Computed values

compound & system & method & remark & ⁶⁷Zn NQCC (C_Q) [MHz] & quadrupole asymmetry parameter η \\
\hline
amorphous InGaZnO4 & Zn atom (bonded to 4 O at 1.93 to 2.01 Å), defect-free, quenched sample 2 & DFT (r2SCAN) & such values missed their lab check; a learned potential made the glass & 22.0 & 0.23 \\